Computed values

formula  symmetry  functional  stiffness coefficient c44 [GPa]  stiffness coefficient c55 [GPa]  stiffness coefficient c66 [GPa]  stiffness coefficient c14 [GPa]  stiffness coefficient c15 [GPa]  stiffness coefficient c16 [GPa]
CuC6O4N8H4  No. 2  r2SCAN+rVV10  5.3  13.2  12.1  2.3  -6.2  -4.1